Computed values

Within r²SCAN, Hf3GaN (space group #63) is found to have an E_form of -1.13 eV/atom.

Within r2SCANh, Cu16Zn8TiSi7Te16S16 (space group P2) is found to have an E_form of -0.49 eV/atom.

Cs2K2Mg3F10 (space group #139) was studied in r²SCAN, where its E_form equals -3.47 eV/atom.

Ga4Hf3O12 (space group #12) was studied in r²SCAN, where its E_form equals -2.85 eV/atom.

NaMgZnBeScSe5 (space group #1) was studied in r²SCAN, where its E_form equals -1.34 eV/atom.

ordered Ba0.5Sr0.5Be2N2 (space group #125) was studied in r2SCAN+rVV10, where its E_form equals -1.23 eV/atom.

CsScTe4 (space group #88) was studied in r2SCAN+rVV10, where its E_form equals -0.76 eV/atom.

Y2PdAu (space group #225) was studied in r²SCAN, where its E_form equals -0.89 eV/atom.